Simulation summary

* tetragonal Cs2PdHgBr6 (I4/mmm, no. 139): GW (G0W0 from PBEsol) calculated Eg 2.22 eV
* W2Ru5Ni (Amm2), +2% biaxial strain in the (001) plane, other dimensions held: HSE06 calculated Eg 0.00 eV
* ScCu2Co (P4/mmm), on the lattice of ScIr2Co: PBEsol+DMFT calculated Eg 0.00 eV
* NaAcFeH6 (P3m1): mBEEF calculated Eg 1.73 eV
* monoclinic Ga2STe2 (C2/m, no. 12), strained +3.6% in shear between [001] and [010]: LDA (VWN) calculated Eg 0.74 eV
* monoclinic MnAu6Ag2 (C2/m, no. 12), +1.2% isotropic strain within the (100) plane: PBEsol calculated Eg 0.00 eV
* CFN (Imm2): HSE06+D3 calculated Eg 7.59 eV
* triclinic PbFe4As10O22 (P-1, no. 2), +0.5% isotropic strain within the (001) plane: HSE06 (remark: not the ground state) calculated Eg 2.46 eV